crystal	symmetry	system	method	result	experiment
cubic perovskite strontium ferrate(IV)	-	-	DFT-r2SCAN	a 3.828 Å; density 5.667 g/cm3; mean NN distance 2.073 Å; mean separation ⟨d⟩ between strontium and its 12 closest neighbors 2.707 Å	a = 3.869 Å (perovskite type), density = 5.488 g/cm³ (perovskite, from unit-cell volume)
(001) monoclinic Pd3AsSe surface	C2/m, monoclinic	slab thickness = 12.8 Å	DFT-PBEsol	vacuum work function 4.86 eV	-